Computed values

Y₂PdAu (Amm2); r2SCAN meta-GGA; formation enthalpy: -0.94 eV per atom
TaNbZn2 (P4/mmm); r2SCAN meta-GGA; spectral reflectance R(λ) at 450 nm: 52 %; spectral reflectance R(λ) at 550 nm: 46 %; spectral reflectance R(λ) at 633 nm: 48 %; spectral reflectance R(λ) at 650 nm: 49 %
NaCdVO₄ (Cmcm); r2SCAN meta-GGA; electron density-of-states effective mass: 4.1 m_0; effective DOS N_c (T = 300 K): 2e+20 cm^-3; energy separation to the next conduction band: 0.01 eV; m_h*: 1.9 m_0; density of states effective mass of holes: 1.8 m_0; 300 K effective density of valence-band states N_V: 5.8e+19 cm^-3
Tl₂VTe₃O₁₂ (R-3m); HSE06 hybrid DFT; theoretical E_g (direct): 2.63 eV; theoretical electronic band gap E_g with SOC included: 2.51 eV
HfMn2B2 (I4/mmm); r2SCAN meta-GGA; plasma frequency ω_p: 2.35 eV; RMS Fermi velocity: 2.20 ×10⁵ m/s; resistivity–mean free path product (ρλ): 21.2 ×10⁻¹⁶ Ω m²; lowest free-carrier plasma energy: 2.15 eV; max. plasma freq.: 2.72 eV; product of bulk resistivity and mean free path (ρ_0λ) along the optimal axis: 16.1 ×10⁻¹⁶ Ω m²
AgCuIn2S4 (I-42m); r2SCAN meta-GGA; Pugh's ductility index (B/G): 3.21; speed of longitudinal sound waves: 4.44 km s⁻¹; transverse elastic wave velocity v_t: 2.08 km s⁻¹; Debye sound velocity v_D: 2.35 km s⁻¹; T_Debye: 246 K; minimum lattice thermal conductivity: 0.60 W/(m K)
Nb5RuPt4 (P4/mmm), 99Ru Mössbauer spectrum; r2SCAN meta-GGA; Ru isomer shift relative to Ru metal: 0.12 mm/s; Ru quadrupole interaction eQV_zz: 0.46 mm/s; electric field gradient V_zz at Ru: 5.89 ×10²¹ V/m²; electric field gradient asymmetry η at the ruthenium nucleus: 0.00
Gd₂GeAt₂ (R-3m); r2SCAN+rVV10; energy above the convex hull: 0.0 meV atom⁻¹; mass per unit volume: 7.75 g/cm3; formation energy with SOC: -1.158 eV per atom